Computed values

According to r2SCAN+rVV10, Ca3Rh2Bi4 (space group C2/m) has an average volume per atom of 26.4 Å3/atom.

At the r²SCAN level, triclinic Sn$_{3}$In$_{4}$O$_{12}$ (space group P1, triclinic) shows a conduction-band effective mass of 0.20 m_e.